DFT results

formula; symmetry; functional; reflection dip wavelength λ_dip [nm]; reflectance at the dip minimum [%]
hexagonal Ir3AcGe2; P6/mmm; DFT-r2SCAN; 420; 37
orthorhombic InRbTe; Cmcm; r2SCAN+rVV10; 610; 19
NbV2Ru; P4/mmm; DFT-r2SCAN; 420; 57
monoclinic PdRbTe; C2/m; r2SCAN+rVV10; 530; 14
tetragonal Ru3Zr2Hf; P4/mmm; DFT-r2SCAN; 440; 48
rhombohedral VPd3Te4; R3m; r2SCAN+rVV10; 500; 39
ZnTi2N MAX phase; -; DFT-r2SCAN; 550; 46
hexagonal AlBaGe; P6_3/mmc; DFT-r2SCAN; 460; 34
monoclinic Y4NBr3Cl2; C2/m; r2SCAN+rVV10; 580; 30
orthorhombic AuIrLa3; Cmcm; DFT-r2SCAN; 430; 31
tetragonal Y2CaO2; I4/mmm; r2SCAN+rVV10; 400; 4
Ba4Cu3Ga; Pmm2; DFT-r2SCAN; 430; 39